| compound | case | theory | remark | molecular adsorption energy (negative if bound) [eV] |
|---|---|---|---|---|
| methylated amorphous SiO2 (a model of SiOCH), with 2.8 Si-CH3 and 1.4 OH per nm² | (diisopropylamino)silane adsorbed, 1.45 nm² cell | HSE06-D3(BJ)//r2SCAN+rVV10 | not checked against measurements; one patch of a glass that a learned potential made; the slab may have a lower form | -0.80 |